Al on Si's site near the interface of SiO2 on the polar faces of Al0.25Ga0.75N, 5.7 Å into the amorphous SiO2 from interface 2, the N face, (000-1), of Al0.25Ga0.75N against SiO2, at a site bonded to 4 O; HSE06 (remark: one site in one model; shallow levels aren't counted; includes a wider rearrangement of the stack); stable charge state q at EF = EV (Al0.25Ga0.75N) 2 e; q (EF at Al0.25Ga0.75N CBM) -1 e
an N vacancy near the interface of Al2O3 on Al0.25Ga0.75N(0001), 6.1 Å into the Al0.25Ga0.75N from interface 2, the N face, (000-1), of Al0.25Ga0.75N against Al2O3, at a site bonded to 4 Ga; HSE06 (remark: one site in one model; shallow levels aren't counted); stable charge state q at EF = EV (Al0.25Ga0.75N) 3 e; q (EF at Al0.25Ga0.75N CBM) -1 e
N vacancy in the near-interface region of Si3N4 on polar-face Al0.25Ga0.75N, d = 1.2 Å into a-Si3N4 from the metal-polar (0001) Al0.25Ga0.75N interface (#1); TASK (remark: one site in one model; shallow levels aren't counted); stable charge state q at EF = EV (Al0.25Ga0.75N) 3 e; q (EF at Al0.25Ga0.75N CBM) -1 e